DFT results

Compound, Symmetry, System, Method, Mean distance from Zr to its 6 nearest neighbours [Å]
orthorhombic Mo2TiZrN4, "Pmm2, #25", periodic 1/1 multilayer, LDA, 2.220